DFT results

Crystal; Symmetry; Case; Method; Remark; Highest optical phonon frequency at Γ [cm⁻¹]
tetragonal barium titanium sulfide (Ba3Ti2S6); I4/mmm, No. 139; -1% biaxial strain in the (001) plane; MACE-MPA-0 (machine-learned potential); without LO-TO splitting; 315
trigonal C5HfNb2Si2; P3m1, No. 156; -; DFT-PBEsol; without LO-TO splitting; 770
cubic W-Mo-Ni-Al compound WMoNiAl; F-43m, No. 216; -; DFT-PBEsol; without LO-TO splitting; 314
PdCuGa2; P4/mmm; -; DFT-r2SCAN; without LO-TO splitting; 200
tetragonal Al2AsIn2P3; P-4m2, No. 115; +1.5% uniaxial strain along [110]; DFT-HSE06; without LO-TO splitting; 421
cubic strontium lutetium selenide (SrLu2Se4); Fd-3m, No. 227; -; MACE-MPA-0 (machine-learned potential); without LO-TO splitting; 192
tetragonal GeHfSe4; I4_1/a, No. 88; -1.2% uniaxial strain along [100]; DFT-r2SCAN; without LO-TO splitting; 257
monoclinic rubidium potassium thallium iodide (Rb2KTlI4); P2/m, No. 10; -; DFT (LDA); without LO-TO splitting; 120